Simulation summary

DD-PBE0 on HSE06 geometries run on β-Si3N4, N_{i} defect, charge 0, spin 1/2, about Cs symmetry, nucleus: N with 3 Si at 1.71 to 1.74 Å, 2.73 Å from the atom with the most spin, mean of 2 alike finished: isotropic part of the nitrogen-14 hyperfine tensor = 5.20 MHz, dipolar hyperfine coupling T of ¹⁴N (A∥ = A_iso + 2T) = 0.76 MHz, ¹⁴N nuclear quadrupole coupling constant = -2.17 MHz, spin density integrated over the atom's Voronoi cell = 0.013 electrons
DD-PBE0 on HSE06 geometries run on alpha-GaN, Ti_{Ga} defect, charge 0, spin 1/2, about Cs symmetry, nucleus: N with 3 Ga at 1.93 to 1.96 Å and 1 Ti at 1.99 Å, 1.99 Å from the atom with the most spin finished: isotropic part of the nitrogen-14 hyperfine tensor = -3.56 MHz, dipolar hyperfine coupling T of ¹⁴N (A∥ = A_iso + 2T) = 0.30 MHz, ¹⁴N nuclear quadrupole coupling constant = -1.76 MHz, spin density integrated over the atom's Voronoi cell = 0.006 electrons
r²SCAN on HSE06 geometries run on w-AlN, Ge_{N} defect, charge 0, spin 1/2, about C1 symmetry, nucleus: N with 4 Al at 1.88 to 1.91 Å, 3.14 Å from the atom with the most spin, mean of 2 alike (remark: in a test radical the isotropic part was over 25% off the all-electron value) finished: isotropic part of the nitrogen-14 hyperfine tensor = 15.1 MHz, dipolar hyperfine coupling T of ¹⁴N (A∥ = A_iso + 2T) = 3.84 MHz
DD-PBE0 on HSE06 geometries run on sinoite (Si2N2O), Fe_{Si} defect, charge -2, spin 2, about C1 symmetry, nucleus: N with 2 Si at 1.64 Å and 1 Fe at 1.98 Å, 1.98 Å from the atom with the most spin finished: isotropic part of the nitrogen-14 hyperfine tensor = 2.22 MHz, dipolar hyperfine coupling T of ¹⁴N (A∥ = A_iso + 2T) = 0.56 MHz, ¹⁴N nuclear quadrupole coupling constant = 1.08 MHz, spin density integrated over the atom's Voronoi cell = 0.049 electrons
HSE06 run on h-BN (space group P63/mmc), nearest-neighbor H_{i}–H_{i} pair, at the measured lattice, charge -1, spin 1/2, about C2h symmetry, nucleus: N with 3 B at 1.43 to 1.49 Å, 2.25 Å from the atom with the most spin, mean of 4 alike (remark: this charge is never the stable one) finished: isotropic part of the nitrogen-14 hyperfine tensor = 6.22 MHz, dipolar hyperfine coupling T of ¹⁴N (A∥ = A_iso + 2T) = 2.07 MHz, ¹⁴N nuclear quadrupole coupling constant = -0.35 MHz, electric field gradient asymmetry parameter = 0.37, spin density integrated over the atom's Voronoi cell = 0.036 electrons, Ns↑ − Ns↓ in the atom's PAW sphere = 0.002 electrons
r²SCAN on HSE06 geometries run on monoclinic Ga2O3, nearest-neighbor N_{O}–V_{Ga} pair, charge +3, spin 1/2, on the Ga site with 4 O at a mean 1.84 Å and the O site with 3 Ga at a mean 1.91 Å, about Cs symmetry, nucleus: N with 3 O at 1.32 to 1.33 Å, part of the defect and with the most spin (remark: in a test radical the isotropic part was over 25% off the all-electron value) finished: isotropic part of the nitrogen-14 hyperfine tensor = 134 MHz, dipolar hyperfine coupling T of ¹⁴N (A∥ = A_iso + 2T) = 30.1 MHz
PBEsol on HSE06 geometries run on monoclinic InGaZnO4 (space group P2/m), nearest-neighbor N_{O}–V_{Zn} pair, Ga and Zn ordered in rows, charge -2, spin 1/2, on the O site with 2 Ga and 2 Zn at a mean 2.03 Å, about Cs symmetry, nucleus: N with 2 Ga at 1.90 Å and 1 Zn at 1.95 Å, part of the defect and with the most spin finished: isotropic part of the nitrogen-14 hyperfine tensor = 27.0 MHz, dipolar hyperfine coupling T of ¹⁴N (A∥ = A_iso + 2T) = 38.2 MHz, ¹⁴N nuclear quadrupole coupling constant = 3.65 MHz, spin density integrated over the atom's Voronoi cell = 0.835 electrons
r²SCAN on HSE06 geometries run on m-HfO2, nearest-neighbor N_{O}–V_{O} pair, charge 0, spin 1/2, on the O site with 4 Hf at a mean 2.20 Å and the O site with 3 Hf at a mean 2.08 Å, about C1 symmetry, nucleus: N with 4 Hf at 2.08 to 2.20 Å, part of the defect, 4.38 Å from the atom with the most spin (remark: in a test radical the isotropic part was over 25% off the all-electron value) finished: isotropic part of the nitrogen-14 hyperfine tensor = 5.45 MHz, dipolar hyperfine coupling T of ¹⁴N (A∥ = A_iso + 2T) = 1.95 MHz
r²SCAN on HSE06 geometries run on A-type La2O3, N_{O} defect, charge 0, spin 1/2, on the O site with 6 La at a mean 2.73 Å, about D3d symmetry, nucleus: N with 6 La at 2.76 to 2.77 Å and 6 O at 3.14 to 3.15 Å, part of the defect and with the most spin (remark: in a test radical the isotropic part was over 25% off the all-electron value) finished: isotropic part of the nitrogen-14 hyperfine tensor = 37.6 MHz, dipolar hyperfine coupling T of ¹⁴N (A∥ = A_iso + 2T) = 35.9 MHz
r²SCAN on HSE06 geometries run on tetragonal rutile SnO2, N_{O} defect, charge +3, spin 1, about C1 symmetry, nucleus: N with 1 O at 1.27 Å and 1 Sn at 2.22 Å, part of the defect and with the most spin (remark: this charge is never the stable one; in a test radical the isotropic part was over 25% off the all-electron value) finished: isotropic part of the nitrogen-14 hyperfine tensor = 46.9 MHz, dipolar hyperfine coupling T of ¹⁴N (A∥ = A_iso + 2T) = -18.1 MHz